Simulation summary

Crystal, Case, Theory, Cu-O distance at the transition state (a bond that the reaction forms) [Å], "H-O distance at the transition state (a bond that the reaction forms, shorter of two) [Å]", "H-O distance at the transition state (a bond that the reaction forms, longer of two) [Å]", "O-H distance at the transition state (a bond that the reaction breaks, shorter of two) [Å]", "O-H distance at the transition state (a bond that the reaction breaks, longer of two) [Å]", "Cu-O distance at the transition state (a bond that the reaction breaks, shorter of two) [Å]"
"silanol-terminated SiO2(101) in the α-cristobalite structure, α_OH = 4.9 OH/nm² (single silanols only)", "reaction O-Cu(hfac)* + H2O → O-Cu(OH)* + Hhfac (co-reactant's ligand exchange; following O-H* + Cu(hfac)2 → O-Cu(hfac)* + Hhfac; the grafted Cu is bonded to one O of the surface), 1.63 nm² surface cell", r²SCAN+rVV10, 1.85, 1.02, 1.16, 1.24, 1.57, 1.97